When free-standing α-Al₂O₃ in the corundum structure (R3̄c, (0001) slab, thickness = 12 cation layers) (indices in the a, b, c = 4.8, 4.8, 13.0 Å setting, adsorbate-free) is calculated with r2SCAN+rVV10 (remark: not checked against measurements), the average bond distance in metal layer 1 counting inward from the surface (mean of top and bottom) is 1.798 angstrom, the average bond distance in metal layer 2 counting inward from the surface (mean of top and bottom) is 1.901 angstrom, the average bond distance in metal layer 3 counting inward from the surface (mean of top and bottom) is 1.903 angstrom, the average bond distance in metal layer 4 counting inward from the surface (mean of top and bottom) is 1.899 angstrom, the average bond distance in metal layer 5 counting inward from the surface (mean of top and bottom) is 1.899 angstrom and the average bond distance in metal layer 6 counting inward from the surface (mean of top and bottom) is 1.899 angstrom.